{"compound": "Ge(110) with a monolayer of H (one on each outermost Ge atom)", "system": "etch step (*Ge)(*GeH)2GeBr + HF(g) → (*Ge)(*GeH)GeBrF + *GeH2 (HF breaking the Ge-Ge chain bond), 1.36 nm² slab model", "method": "transition-state theory on HSE06-D3(BJ)//r2SCAN+rVV10 with a ωB97M-V cluster correction", "remark": "r2SCAN+rVV10 missed its lab check on barriers", "log10 of the elementary-step rate per free surface site in s⁻¹ from the gas at p = 1 Torr and T = 25 °C": -37.0, "log10 of the elementary-step rate per free surface site in s⁻¹ from the gas at p = 1 Torr and T = 250 °C": -19.7, "log10 of the elementary-step rate per free surface site in s⁻¹ from the gas at p = 1 Torr and T = 600 °C": -10.4, "log10 of the elementary-step rate constant in s⁻¹ from the adsorbed state at T = 25 °C": -31.6, "log10 of the elementary-step rate constant in s⁻¹ from the adsorbed state at T = 250 °C": -12.8}
{"compound": "otherwise H-terminated Si(110)", "system": "reaction SiH3CH3(g) → SiH3* + CH3* (dissociative adsorption) at two top atoms that face each other across a trough (bare Si and bare Si), lateral cell area of 1.25 nm²", "method": "transition-state theory on r2SCAN+rVV10", "remark": "this method missed its lab check on barriers", "common logarithm of the barrier-crossing frequency per free site, in s⁻¹, from the gas at 1 Torr and 400 °C": -1.6, "common logarithm of the barrier-crossing frequency per free site, in s⁻¹, from the gas at 1 Torr and 600 °C": -0.8, "common logarithm of the barrier-crossing frequency per free site, in s⁻¹, from the gas at 1 Torr and 800 °C": -0.2, "common logarithm of the barrier-crossing frequency per free site, in s⁻¹, from the gas at 1 Torr and 1000 °C": 0.2, "log10 k_ads→TS (k in s⁻¹) at 400 °C": 6.1, "log10 k_ads→TS (k in s⁻¹) at 600 °C": 7.1}
{"compound": "chlorinated monoclinic HfO₂(1̄11) surface at a Cl coverage of 9.2 nm⁻²", "system": "ligand transfer Cl* + HBr → Br* + HCl, which hands Br to a top Hf atom (originally bonded to 4 O and 3 Cl), A = 1.31 nm² per surface cell", "method": "transition-state theory on ωB97M-V//r2SCAN+rVV10", "remark": "r2SCAN+rVV10 missed its lab check on barriers; a lower path may exist; includes the strain of a crowded layer", "log10 of the gas-surface reaction rate per open site in s⁻¹ at 1 Torr and 150 °C, gas phase as the initial state": -16.2, "log10 of the gas-surface reaction rate per open site in s⁻¹ at 1 Torr and 250 °C, gas phase as the initial state": -12.7, "log10 of the gas-surface reaction rate per open site in s⁻¹ at 1 Torr and 350 °C, gas phase as the initial state": -10.3, "log10 k_ads→TS (s⁻¹) at 150 °C, adsorbed state as reactant": -9.1, "log10 k_ads→TS (s⁻¹) at 250 °C, adsorbed state as reactant": -5.2, "log10 k_ads→TS (s⁻¹) at 350 °C, adsorbed state as reactant": -2.5}
{"compound": "β-phase Si₃N₄ (0001) surface functionalized with NH₂ at 6.0 groups/nm² and NH at 6.0 groups/nm²", "system": "etch step (*N)2(*NH)Ge(NH2) + HCl(g) → (*N)2(*NH)GeCl + NH3(g) (HCl replacing NH2; Ge in place of the reacting Si atom), 1.50 nm² slab model", "method": "transition-state theory on rev-vdW-DF2//r2SCAN+rVV10", "remark": "r2SCAN+rVV10 missed its lab check on barriers; a higher saddle may lie on the way; the saddle covers only a later part of the step", "log10 of the elementary-step rate per free surface site in s⁻¹ from the gas at p = 1 Torr and T = 250 °C": -0.6, "log10 of the elementary-step rate per free surface site in s⁻¹ from the gas at p = 1 Torr and T = 600 °C": 0.7}